PBE0-D3(BJ) gives the gas-phase reaction CHCCHCHCCH → CHCCHCHCC + H (remark: not checked against measurements) an enthalpy change for the reaction at 298 K of 519.2 kJ/mol and a molar reaction entropy at 298 K, 1 bar of 129 J/(mol K).
LAK on r2SCAN geometries gives an O atom (bonded to 2 In and 1 Zn; 3.45 Å from the defect) at an O vacancy holding one H (charge +1; as H on metal; the missing O was bonded to 1 In, 2 Ga and 1 Zn; nearest metals Ga at 1.8 Å, Zn at 2.1 Å, In at 2.3 Å, Ga at 2.3 Å and Ga at 3.4 Å) in amorphous InGaZnO4 (remark: such values missed their lab check; a learned potential made the glass) a ¹⁷O C_Q of 4.34 MHz.
rev-vdW-DF2 predicts that scission of the bond between Al and N(CH3)2 in Al(N(CH3)2)2(acac)* giving Al(N(CH3)2)(acac)* + N(CH3)2* on the Al/Ni-terminated NiAl(110) slab (acac: acetylacetonate) (remark: this method missed its lab check) has an intrinsic activation energy of the surface step, from the adsorbed reactant of 0.30 eV and an apparent activation energy relative to the gas-phase reactant of -1.77 eV.
ωB97X-D3(BJ) predicts that gaseous CHCl⁺ (doublet, cation of: chloromethylene) has a Hirshfeld charge q(C) of 0.31 e, a Hirshfeld charge q(H) of 0.19 e, a Hirshfeld charge q(Cl) of 0.50 e, a Hirshfeld N_α − N_β for the C atom of 0.71, a Hirshfeld N_α − N_β for the H atom of 0.06 and a Hirshfeld N_α − N_β for the Cl atom of 0.23.
B2GP-PLYP-D3(BJ)//ωB97X-D3(BJ) gives the gas-phase dissociative ionization e⁻ + ZrCpH3 → ZrCpH2⁺ + H + 2 e⁻ (remark: not checked against measurements) a thermochemical threshold at 0 K of 9.30 eV.
detailed balance with unit sticking on rev-vdW-DF2 gives Ni(iPr-dad)2 adsorbed on Si-terminated NiSi2(111) (iPr-dad: 1,4-diisopropyl-1,4-diazabutadiene) (remark: this method missed its lab check on binding energies) a lg(k_des/s⁻¹) at T = 200 °C of 5.9, a lg(k_des/s⁻¹) at T = 300 °C of 8.1 and a lg(k_des/s⁻¹) at T = 400 °C of 9.6.
PBE0-D3(BJ) predicts that the gas-phase reaction Fe(C5Me5)2 → Fe(C5Me5) + C5Me5 (remark: not checked against measurements; the functionals disagree widely) has a bond dissociation enthalpy, ΔH_298 of 393.5 kJ/mol and a ΔS of reaction at T = 298 K and p = 1 bar of 295 J/(mol K).
r2SCAN+rVV10//rev-vdW-DF2 gives the surface reaction CH3NCH_ads → CH3N_ads + CH_ads on RuAl(100), Al termination (remark: the same calculation in rev-vdW-DF2 missed its lab check) an intrinsic activation energy of the surface step, from the adsorbed reactant of 1.51 eV.
binary-encounter-Bethe (BEB) theory on Hartree-Fock orbitals with an ωB97M-V threshold gives gaseous BHI (name: hydridoiodoboron) (remark: not checked against measurements) a total electron ionization (EI) cross-section maximum of 7.75 Å² and an electron impact energy at maximum σ_ion of 56 eV.
transition-state theory on PBEsol with r2SCAN+rVV10's prefactor predicts that a single Ru adatom on the Mo(110) surface whose outermost layer is one-quarter Au (remark: not checked against measurements; the added element's arrangement is assumed; the prefactor is assumed, and may be tenfold off) has an exchange frequency per pathway with a surface atom at 25 °C of 0.052 s⁻¹, an exchange frequency per pathway with a surface atom at 100 °C of 28 s⁻¹, an exchange frequency per pathway with a surface atom at 250 °C of 37000 s⁻¹ and an exchange frequency per pathway with a surface atom at 400 °C of 2e+06 s⁻¹.
r2SCAN-D4/SMD//B3LYP-D4 gives aq. HO2⁻ oxidation of Ge(OH)3-SnH3 (Ge-Sn bond, cluster model for GeSn) (3 extra explicit H2O, [etchant] = 1 M, multistep oxidation pathway) (remark: this method missed its lab check) a Gibbs energy of activation at 25 °C taken as the largest increase from the reactants or any preceding minimum of 14.2 kJ/mol and a base-10 logarithm of the per-bond Eyring rate in s⁻¹ at 25 °C and an etchant concentration of 1 mol L⁻¹ of 10.3.
DD-RSH-CAM predicts that an As_Ca center in fluorite CaF2 (remark: this charge state isn't settled) has a shortest As–Ca bond length, q = -4 of 2.77 Å, a magnitude of the As displacement from its lattice site for defect charge -4 of 1.23 Å, a shortest As–Ca bond length, q = -5 of 2.90 Å and a magnitude of the As displacement from its lattice site for defect charge -5 of 1.15 Å.
r2SCAN meta-GGA predicts that TaN in P-6m2 (WC-type, uniaxial compression along [0001], other stress components relaxed) (remark: past the first instability in r2SCAN) has an elastic strain energy per atom under a compressive strain of 22% of 2086.9 meV per atom, an elastic strain energy per atom under a compressive strain of 24% of 2593.1 meV per atom, an elastic strain energy per atom under a compressive strain of 25% of 2868.8 meV per atom, an elastic strain energy per atom under a compressive strain of 25.5% of 3010.5 meV per atom and an elastic strain energy per atom under a compressive strain of 26% of 3148.4 meV per atom.
r2SCAN+rVV10//rev-vdW-DF2 predicts that the reaction SiCl2F* → SiCl2* + F* on Ni/Si-terminated NiSi(010) (axes b < a < c) (remark: the same calculation in rev-vdW-DF2 missed its lab check) has an intrinsic activation energy of the surface step, from the adsorbed reactant of 0.53 eV.
HSE06 + one-dimensional multiphonon theory predicts that Sn on Si's site next to a vacancy of Si in diamond cubic Si in Fd-3m (net spin 2 μB at charge 0 and 1 μB at charge -1) (remark: it has rearranged away from the named sites; the spin is unsure; from an extrapolated curve; other routes probably dominate; such values missed their lab check badly, and real capture can be far faster) has a direct non-radiative multiphonon capture cross-section for electrons at 300 K, defect initially in charge state 0 of 4.4e-22 cm², a direct non-radiative multiphonon capture cross-section for electrons at 150 K, defect initially in charge state 0 of 9.4e-24 cm², a direct non-radiative multiphonon capture cross-section for electrons at 450 K, defect initially in charge state 0 of 7.9e-21 cm², an electron trapping coefficient at 300 K via direct multiphonon emission, trap charge state 0 prior to capture of 9e-15 cm³/s and a thermal activation energy of σ_n near 300 K, electron capture at q = 0 of 0.18 eV.
ωB97M-V/SMD//B3LYP-D4 gives Si–N bond cleavage by H3PO4 at Si(NH2)2-NH in the Si(NH2)2NH(SiH2NH) ring (silicon nitride cluster model) in aqueous solution (plus 3 explicit H2O, etchant conc. 1 M, proceeding associatively) (remark: this method missed its lab check; in ωB97M-V/SMD it lies below a neighboring minimum, so is no barrier from that side) a ΔG(separated reactants → TS2) at 25 °C with 2 H transfers in TS2 of -34.0 kJ/mol.
RPBE on rescaled rev-vdW-DF2 geometries predicts that P in place of one Si atom in the top plane of the Si-terminated CoSi2(111) surface (remark: the same calculation in rev-vdW-DF2 missed its lab check on pure metals; the thin clean slab is slightly more stable with its upper planes slid) has a substitution energy of P for Si (P referenced to gas-phase PH3 minus 3/2 H2, Si to solid Si) of -0.53 eV and an E_segr from a like site at 6.1 Å depth to this site (negative if exothermic) of -0.79 eV.
DFT (PBEsol) gives the band of the antisymmetric C-H stretch of CH3 bonded to O (6 modes per cell) at the reacting site after the step O-H* + Hf(OMe)4 → O-Hf(OMe)3* + MeOH on hydroxylated monoclinic HfO2(-111), with 2.3 terminal OH and 2.3 bridging OH per nm² (1.3 nm² cell) (remark: the product may have lower forms) an avg. bond length (stretching bonds) of 1.106 Å.
r2SCAN+rVV10 gives layered hexagonal Al0.67Sc0.33N doped with 16.7 cat% La, held flat (lattice-matched in plane to wurtzite (0001), biaxially strained by -2%, one SQS supercell (Al24Sc16La8N48)) an effective CN of Al of 3.5, a mean bond length at Al sites of 1.855 Å, an effective CN of Sc of 4.1, a mean bond length at Sc sites of 2.078 Å, an effective CN of La of 3.7 and a mean bond length at La sites of 2.313 Å.
ωB97M-V//r2SCAN+rVV10 gives ethanol adsorbed on hydroxylated m-ZrO2(-111) with 4.5 × 10¹⁴ bridging OH/cm² (1.33 nm² supercell) (remark: not checked against measurements; includes a rearrangement of the surface) an adsorption energy of the intact molecule, negative when bound of -1.35 eV.
rev-vdW-DF2 predicts that the reaction Ti(CH3CH(CH3)O)2* + H* → Ti(CH3CH(CH3)O)* + CH3CH(CH3)OH* on Si-terminated C54-TiSi2(111) (remark: the saddle is only one stage's, and another may be higher; DFT didn't follow the whole path) has a Ti-O separation at the saddle point for the dissociating bond of 1.96 Å, an O–H distance in the transition state, forming bond of 1.32 Å, a transition-state imaginary-mode wavenumber with immobile slab atoms, sign dropped of 1384 1/cm, a net Bader charge of the adsorbate at the transition state of 0.67 e and a ZPE difference between transition state and initial state of -0.07 eV.
PBE0-D3(BJ) predicts that gaseous WOCl4(C2H4) has a central-atom-to-ligand W-O distance of 1.661 Å, a central-atom-to-ligand W-Cl distance of 2.287 Å, a smallest W-C interatomic distance, central atom to ligand of 3.240 Å, a longest tungsten-carbon distance from centre to ligand of 3.243 Å, an IAO net atomic charge on the central tungsten atom of 1.54 e and a Bader charge of the central W atom of 2.67 e.
B2GP-PLYP-D3(BJ)//ωB97X-D3(BJ) gives the TaCl4(PH3) + Cl⁻ channel of DEA to gaseous TaCl5(PH3) (remark: not checked against measurements) a thermochemical threshold at 0 K of 0.25 eV.
r2SCAN meta-GGA predicts that an O atom (bonded to 1 In and 2 Ga; 2.78 Å from the defect) at interstitial H (charge -1; as H on metal; nearest metals Zn at 1.9 Å, In at 1.9 Å, Ga at 2.6 Å, In at 2.8 Å and Zn at 2.8 Å) in amorphous In-Ga-Zn-O (In:Ga:Zn = 1:3:2) (remark: such values missed their lab check; a learned potential made the glass; usually not the lowest form at this charge; includes a lasting rearrangement of the glass) has a ¹⁷O C_Q of -4.06 MHz and a quadrupolar asymmetry parameter η_Q of 0.73.